DFT results

r2SCAN+D3(BJ) predicts that a nanosheet of W2S3Te [#12] (2-layer stack) has a CBM effective mass of 0.43 mₑ.

MS-B86bl predicts that As replacing S (As_S) (site 1 of 2) in Cd5S3Se2 [#8] (site fraction 1/9) (remark: doubtful: it includes the strain energy of another functional's geometry) has a substitution energy E_sub of 2.11 eV.

r²SCAN gives Ir replacing Co (Ir_Co) (site 1 of 7) in Rh5Co7 [#156] (14.3% Ir-doped) a cell length a of 2.637 Å, a lattice parameter c of 25.05 Å, a ⟨d⟩ from the doped site to its 12 NNs of 2.680 Å and a relative variation of the volume per atom of 2.229 %.

PBEsol predicts that the (100) surface of Fe2MnGeN [I4/mcm] (7.7 Å film) (remark: not the ground state; doubtful) has an average nearest-neighbor distance of 1.934 Å, a film thickness t from the outermost nuclear positions of 6.906 Å and a closest atom–atom distance of 1.765 Å.

r²SCAN gives Mn2FeB2 [P4/mbm] (remark: doubtful) an average volume per atom of 8.9 Å3/atom.

r²SCAN predicts that a neutral Zr-on-Fe antisite in Zr2FeAl3 [R-3m] (24-atom cell) has a maximum local spin moment of 2.450 μ_B.

r²SCAN gives a neutral missing In atom (V_In) in PdIn2 [#140] (simulation box of 24 atoms) an average outward displacement of the defect's nearest neighbors of -0.026 Å and a largest displacement magnitude among host-lattice atoms of 0.249 Å.

HSE06 gives Fr2NiH3F [#42] a mean nearest-neighbour distance of F of 1.922 Å.

PBEsol gives PtAl4Si [#166] a DOS within ~0.2 eV of EF of 0.309 states/eV per atom.

MVS predicts that a (001) slab of stannic oxide [#62] (slab thickness = 5.6 Å) has a valence band maximum below the vacuum level of 8.31 eV. Experimentally, SnO2 (P42/mnm) has an ionisation energy of 7.9 eV.

PET-OMat-S (machine-learned potential) gives Ba2MgP2 [#36] a softest optical mode frequency at q = 0 (negative if unstable) of 56.29 cm^-1.

HSE06 gives Hf substituting for La (site 2 of 2) in La2W2O9 [P-1] (1 in 4) a cell length a of 6.829 Å, a b-axis length of 7.425 Å, a lattice parameter c of 7.302 Å, a ⟨d⟩ from the doped site to its 9 NNs of 2.474 Å and a relative variation of the volume per atom of -1.506 %.

PBEsol gives a (100) slab of Be2HgZn3S6 [#5] (slab thickness = 11.1 Å) a γ_surf of 0.57 J/m^2.

HISS gives a (100) slab of Sr2NiO3Cl [#129] (slab thickness = 7.6 Å) (remark: doubtful: it includes the strain energy of another functional's geometry) a γ_surf of 0.71 J/m^2.

r²SCAN predicts that a (100) film of YNiSiN (about 7 Å thick (on the ordered crystal's own axes), with Cu for the outermost Ni) has a WF of 3.79 eV.

PBEsol gives a (11-20) slab of NaCrSe2 [#160] (slab thickness = 7.4 Å) a calculated band gap of 0.00 eV.

PBEsol predicts that NaCuS [Cmcm] has an average volume per atom of 17.6 Å3/atom.

r²SCAN gives a neutral missing Nb atom (V_Nb) (next to 4 Nb and 4 Ru) in Nb3Ru [#123] (simulation box of 32 atoms) an average outward displacement of the defect's nearest neighbors of -0.007 Å and a largest displacement magnitude among host-lattice atoms of 0.061 Å.

r2SCAN+rVV10+SOC predicts that a (11-20) slab of LaPdSi [#194] (slab thickness = 4.2 Å) has a γ_surf of 1.51 J/m^2.

DD-RSH-CAM predicts that Se substituting for S (next to 2 Cd and 2 Mg) in MgCd3S4 [P-4m2] (1 in 16) has a calculated largest gap near EF of 2.968 eV and a calculated electronic gap between occupied and empty levels of 2.968 eV.

r2SCAN+D3(BJ) predicts that a nanosheet of ruthenium diselenide [#12] (2-layer stack) has an energy of cleavage of 0.47 J/m^2.

r²SCAN gives a (100) slab of GaAl4N5 [#82] (slab thickness = 7.0 Å) a γ_surf of 4.37 J/m^2.

PBEsol predicts that a (11-20) slab of BaCaAu2As2 [#164] (slab thickness = 6.7 Å) has a calculated band gap of 0.00 eV.

PET-MAD-S 1.6 (machine-learned potential) predicts that Mg3TaTi2Os6 [#65] has an average volume per atom of 15.1 Å3/atom.